We ran r²SCAN on Sc₃Pd₂Si₃ [Cmcm] and found that its plasma frequency is 2.58 eV, its root mean square (RMS) electron velocity on the Fermi surface is 3.43 ×10⁵ m/s, its resistivity–mean free path product (ρλ) is 27.6 ×10⁻¹⁶ Ω m², its minimum plasma frequency is 1.47 eV, its maximum Drude plasma frequency is 3.00 eV and its best-axis ρλ is 21.0 ×10⁻¹⁶ Ω m². We ran r²SCAN on YZrZn₁₇ [R3m] and found that its plasma frequency is 3.94 eV, its root mean square (RMS) electron velocity on the Fermi surface is 6.86 ×10⁵ m/s, its resistivity–mean free path product (ρλ) is 22.7 ×10⁻¹⁶ Ω m², its minimum plasma frequency is 3.87 eV, its maximum Drude plasma frequency is 4.07 eV and its best-axis ρλ is 22.4 ×10⁻¹⁶ Ω m². When Ba₂Zn₄InGe₃ [P4̄m2] is calculated with r²SCAN, the plasma frequency is 4.00 eV, the root mean square (RMS) electron velocity on the Fermi surface is 7.66 ×10⁵ m/s, the resistivity–mean free path product (ρλ) is 26.8 ×10⁻¹⁶ Ω m², the minimum plasma frequency is 1.42 eV, the maximum Drude plasma frequency is 4.79 eV and the best-axis ρλ is 19.3 ×10⁻¹⁶ Ω m². We ran r²SCAN on Mg₂Pd₃In₂ [R3̄m] and found that its plasma frequency is 5.63 eV, its root mean square (RMS) electron velocity on the Fermi surface is 8.42 ×10⁵ m/s, its resistivity–mean free path product (ρλ) is 13.9 ×10⁻¹⁶ Ω m², its minimum plasma frequency is 3.61 eV, its maximum Drude plasma frequency is 6.41 eV and its best-axis ρλ is 11.2 ×10⁻¹⁶ Ω m². We ran r²SCAN on HfZrZn [Fmmm] and found that its plasma frequency is 2.84 eV, its root mean square (RMS) electron velocity on the Fermi surface is 2.82 ×10⁵ m/s, its resistivity–mean free path product (ρλ) is 19.3 ×10⁻¹⁶ Ω m², its minimum plasma frequency is 2.59 eV, its maximum Drude plasma frequency is 3.24 eV and its best-axis ρλ is 17.2 ×10⁻¹⁶ Ω m². We ran r²SCAN on Zr₂Ni₂Si [C2/c] and found that its plasma frequency is 2.96 eV, its root mean square (RMS) electron velocity on the Fermi surface is 2.51 ×10⁵ m/s, its resistivity–mean free path product (ρλ) is 15.1 ×10⁻¹⁶ Ω m², its minimum plasma frequency is 2.61 eV, its maximum Drude plasma frequency is 3.41 eV and its best-axis ρλ is 12.1 ×10⁻¹⁶ Ω m². We ran r²SCAN on Ni₅Rh₄Cu [C2/m] and found that its plasma frequency is 4.89 eV, its root mean square (RMS) electron velocity on the Fermi surface is 3.31 ×10⁵ m/s, its resistivity–mean free path product (ρλ) is 8.84 ×10⁻¹⁶ Ω m², its minimum plasma frequency is 4.34 eV, its maximum Drude plasma frequency is 5.21 eV and its best-axis ρλ is 8.18 ×10⁻¹⁶ Ω m². When Ni₅RuRh₄ [C2/m] is calculated with r²SCAN, the plasma frequency is 4.43 eV, the root mean square (RMS) electron velocity on the Fermi surface is 3.08 ×10⁵ m/s, the resistivity–mean free path product (ρλ) is 8.67 ×10⁻¹⁶ Ω m², the minimum plasma frequency is 3.86 eV, the maximum Drude plasma frequency is 4.87 eV and the best-axis ρλ is 7.41 ×10⁻¹⁶ Ω m².